DFT results

crystal	symmetry	case	theory	lattice strain perpendicular to the (110) planes [%]
lead germanide PbGe3	P-4m2	+1% biaxial strain in the (110) plane	r²SCAN	-0.897